Within DFT-PBE, NbWSe2Te2 (P3m1) is found to have a density of states within about 0.4 eV of the Fermi level of 0.458 states/eV per atom. Within DFT-r2SCAN, elemental silicon-II(001) (7.9 Å thick film) is found to have a density of states within about 0.4 eV of the Fermi level of 0.374 states/eV per atom. Zn substituting for Ga (10-fold site) in Au3In2Ga4 (P-3m1) (25% Zn) was studied in DFT-PBEsol, where its density of states within about 0.4 eV of the Fermi level equals 0.322 states/eV per atom. A neutral iron monovacancy in Zr2Fe intermetallic (I4/mcm) (periodic cell with 24 atoms) was studied in r2SCAN+rVV10, where its density of states within about 0.4 eV of the Fermi level equals 1.034 states/eV per atom. A neutral Al vacancy in CuAl2O4 (Fd-3m) (28-atom cell) was studied in DFT-PBEsol (remark: doubtful), where its density of states within about 0.4 eV of the Fermi level equals 0.480 states/eV per atom, its net spin moment of the cell equals 6.992 μB and its largest spin moment on one atom equals 0.778 μB. Within r2SCAN+D3(BJ)-ATM, the neutral silicon self-interstitial in hafnium zirconium titanium silicide HfZr2TiSi4 (Pm) (periodic cell with 32 atoms) is found to have a density of states within about 0.4 eV of the Fermi level of 0.330 states/eV per atom. A neutral B vacancy in WB4 (Immm) (40-atom cell) was studied in DFT-r2SCAN, where its density of states within about 0.4 eV of the Fermi level equals 0.171 states/eV per atom. the hafnium tungsten nitride HfWN2 (P-6m2) was studied in DFT-r2SCAN, where its density of states within about 0.4 eV of the Fermi level equals 0.242 states/eV per atom.